First-principles data

am-Al2O3 with a surface OH concentration of 7.2 per nm², surface Al atom (bonded to 5 O, and to O of the adsorbate; 1.8 Å below the adsorbate-free surface's top heavy atom) beside intact adsorbed 2,2,6,6-tetramethyl-3,5-heptanedione (enol), adsorbate coverage of 0.45 per nm²
functional: HSE06 ΔSCF on r2SCAN+rVV10 geometries
remark: its lab check passed, but had no case like this; one small patch, and a learned potential made the glass; the surface is metastable, as it has a lower form; its calibration, in a metal, may not carry over
core-level Al 2p3/2 binding energy (from the vacuum level of the adsorbate-free surface, calibrated to one measured line): 80.01 eV

hydroxylated monoclinic ZrO2(-111) surface (4.5 bridging OH/nm²), Al atom (in CH3AlCl; bonded to C and Cl, and to 2 O of the surface) of the adsorbed product of the step O-H* + AlMe2Cl → O-AlMeCl* + CH4, adsorbate coverage of 0.75 per nm²
functional: HSE06 ΔSCF on r2SCAN+rVV10 geometries
remark: its lab check passed, but had no case like this; its calibration, in a metal, may not carry over; the product may have lower forms
core-level Al 2p3/2 binding energy (from the vacuum level of the adsorbate-free surface, calibrated to one measured line): 77.99 eV

bare AlN (10-10) substrate, surface Al atom (bonded to 3 N, and to N of the adsorbate; 0.1 Å above the adsorbate-free surface's top heavy atom; one of 2 alike) beside intact adsorbed Hf(NEtMe)4, adsorbate coverage of 0.59 per nm²
functional: r2SCAN ΔSCF on r2SCAN+rVV10 geometries
remark: its lab check passed, but had no case like this; partly dissociated, with a bond stretched by over 18%; its calibration, in a metal, may not carry over; at best metastable, as a reacted form is lower
core-level Al 2p3/2 binding energy (from the vacuum level of the adsorbate-free surface, calibrated to one measured line): 77.36 eV

bare NiAl(110), surface Al atom (bonded to 6 Ni and 4 Al, and to O of the adsorbate; 0.1 Å above the adsorbate-free surface's top heavy atom) beside intact adsorbed phenol, coverage 1.08 per nm²
functional: RPBE ΔSCF on r2SCAN+rVV10 geometries
remark: its lab check passed, but had no case like this; its calibration, in a metal, may not carry over
core-level Al 2p3/2 binding energy (from the Fermi level, calibrated to one measured line): 72.78 eV

bare Al(111) surface, surface Al atom (bonded to 11 Al, and to Zn of the adsorbate; 2.3 Å below the adsorbate-free surface's top heavy atom; one of 2 alike) beside the adsorbed product of the step ZnEt* → Zn* + Et* (earlier: ZnEt2 dissociates at its bond to Et), adsorbate coverage of 0.91 per nm²
functional: RPBE ΔSCF on r2SCAN+rVV10 geometries
remark: its lab check passed, but had no case like this; the product may have lower forms
core-level Al 2p3/2 binding energy (from the Fermi level, calibrated to one measured line): 72.68 eV
core-level Al 2p3/2 binding-energy shift (relative to the substrate's own line): 0.04 eV

bare Co(0001) surface, Al atom (bonded to 2 C, and to 3 Co of the surface) of intact adsorbed AlEt3, adsorbate coverage of 1.19 per nm²
functional: r2SCAN ΔSCF on r2SCAN+rVV10 geometries
remark: its lab check passed, but had no case like this; partly dissociated, with a bond stretched by over 18%; its calibration, in a metal, may not carry over; at best metastable, as a reacted form is lower
core-level Al 2p3/2 binding energy (from the Fermi level, calibrated to one measured line): 72.38 eV

bare Ru(0001), Al atom (bonded to C and 2 Cl, and to 3 Ru of the surface) of intact adsorbed AlMeCl2, coverage 0.99 per nm²
functional: r2SCAN ΔSCF on r2SCAN+rVV10 geometries
remark: its lab check passed, but had no case like this; its calibration, in a metal, may not carry over; at best metastable, as a reacted form is lower
core-level Al 2p3/2 binding energy (from the Fermi level, calibrated to one measured line): 73.06 eV